Simulation summary

Calculations on CrAg2NaCl6 (space group P21/c) with r2SCAN+U yield a per-atom electron population of the occupied Ag(4d) states of 9.9, an occupied Ag 4d band centre relative to the VBM of -1.56 eV, a per-atom electron population of the occupied Cr(3d) states of 4.4, an occupied Cr 3d band centre relative to the VBM of -2.81 eV, a per-atom electron population of the occupied Cl(3p) states of 5.5 and an occupied Cl 3p band centre relative to the VBM of -2.67 eV.